Calculated properties

[PBE] FeI2, 2D slab: density of states within about 0.2 eV of the Fermi energy = 1.302 states/eV per atom, spin polarisation near the Fermi level = -99.99 %, largest atomic spin magnetic moment = 3.287 Bohr magnetons